r2SCAN+rVV10 predicts that CsCuNpTe3 (space group Cmcm) has an enthalpy of formation of -1.02 eV/atom.